Simulation summary

Sc2HfCo9 in R-3m
functional: r²SCAN
states at the Fermi level per eV per atom of its element (Sc 3d): 0.46
states at the Fermi level per eV per atom of its element (Hf 5d): 0.73
states at the Fermi level per eV per atom of its element (Co 3d): 1.20

Dy2SnS5 in Pbam, #55
functional: r²SCAN
electron density of states mass: 0.27 m_e
effective density of conduction states at 300 K: 3.5e+18 per cm³
distance to the next conduction band: 1.09 eV
hole mass: 1.0 m_e
hole density of states mass: 1.7 m_e
effective density of valence states at 300 K: 5.5e+19 per cm³

RbTl2PuF6 in P21/c, #14
functional: r2SCAN+U
energy above hull: 67 meV/atom
density: 6.53 g/cm³

LiMnO4·3H2O in P63mc, #186
functional: r2SCAN+rVV10 shifted to the HSE06 gap
refractive index at 589 nm (across c): 2.09
refractive index at 589 nm (along c): 2.06

Ca2NiIr3Sn4 in P-4m2, #115
functional: r²SCAN
quadrupole coupling size (Ni): 10.5 MHz
highest NQR line (Ni): 5.26 MHz

Ca6In2O in Fm-3m, #225
functional: r²SCAN
bulk modulus: 37 GPa

NiCo4VS8 in R3m, #160
functional: r2SCAN shifted to the HSE06 gap
refractive index at 589 nm (across c): 4.19
refractive index at 589 nm (along c): 3.27

V2AuSn in I4/mmm, #139
functional: r²SCAN
field gradient Vzz (V): -1.15 ×10²¹ V/m²
field gradient's asymmetry (V): 0.00
quadrupole coupling size (V): 1.45 MHz
highest NQR line (V): 0.311 MHz
field gradient Vzz (Sn): -15.1 ×10²¹ V/m²
field gradient's asymmetry (Sn): 0.00

VPd5Pt2 in Pbam, #55
functional: r²SCAN
mean Bader charge (V): 1.39 e
mean Bader charge (Pd): -0.09 e
mean Bader charge (Pt): -0.47 e

LuAuS2 in P63/mmc, #194
functional: r2SCAN + SOC
valence spin splitting: 0.00 meV
valence spin splitting coefficient α: 0.00 eV Å
conduction spin splitting: 0.00 meV
conduction spin splitting coefficient α: 0.00 eV Å

IrHBr4 in C2/c, #15
functional: HSE06
theoretical least direct gap: 3.13 eV
theoretical band gap with spin-orbit coupling: 2.95 eV
theoretical least direct gap with spin-orbit coupling: 3.03 eV

TiO2 in I4/mmm
functional: r²SCAN
formation energy: -3.28 eV per atom
observed: TiO2 (phase not stated): formation enthalpy = -224.6 kcal/mol

Ca2RuSi2 in C2/m, #12
functional: r²SCAN
absorption of a small sphere in water (400 to 700 nm): 17 μm²/μm³
absorption of a small sphere in water (700 to 1350 nm): 7.5 μm²/μm³

Ti3Co2Sn3 in P-62m, #189
functional: r²SCAN
electrons per atom (filled shells, Sn 5p): 3.0
band centre from the Fermi level (filled shells, Sn 5p): -3.74 eV

LiBiSeS in R3m
functional: r²SCAN
quadrupole coupling size (S): 0.072 MHz
highest NQR line (S): 0.036 MHz

Ti6GeBi2 in P-62m
functional: r²SCAN
permittivity at 633 nm (ε1): -1.7
permittivity at 633 nm (ε2): 15